First-principles data

Formula & System & Method & Remark & (+2/+1) charge transition level above the VBM of 4H-SiC [eV] & (+1/0) charge transition level above the VBM of 4H-SiC [eV] \\
\hline
interstitial C near the interfaces of SiO$_2$ on 4H-SiC(0001) and (000-1) & Δz = 4.2 Å into 4H-SiC from interface 1 (SiO$_2$ on the (0001) Si face), bonded to 1 C + 2 Si when q = +2 and to 1 C + 3 Si when q = -2 & DFT (r2SCAN) & one site in one model; a lower state of another sort isn't counted; the same calculation in HSE06 missed its lab check & 0.38 & 1.13 \\